Calculated properties

Calculations on monoclinic InSbS2 (#12) with DFT-LDA yield a formation energy of -0.5 eV/atom.
Calculations on orthorhombic Mg2MnPN4 (#42) with vdW-DF-C09 (remark: doubtful: it includes the strain energy of another functional's geometry) yield a formation energy of -0.9 eV/atom.